Simulation summary

MnInO3 in P63cm was studied in DFT-r2SCAN, where its formation energy per atom equals -1.97 eV atom⁻¹. thortveitite-type Mg2P2O7 was studied in DFT-HSE06, where its calculated band gap equals 7.54 eV. A neutral vacancy on the sulfur sublattice (V(S)) in BaHf4S8 in R-3m, no. 166 was studied in r2SCAN+rVV10, where its vacancy-induced change in total magnetic moment equals 0.00 μB. Within DFT-r2SCAN, the (011) surface of HfMoN2 in Pnma is found to have a surface formation energy of 2.17 J m⁻².